| crystal | symmetry | system | method | average volume per atom [Å^3/atom] |
|---|---|---|---|---|
| HfV₂C₂ | Imm2, No. 44 | - | r2SCAN | 12 |
| CsRbH₂Cl₄ | I422, No. 97 | at a pressure of 1 GPa | MACE-MPA-0 (machine-learned potential) | 27 |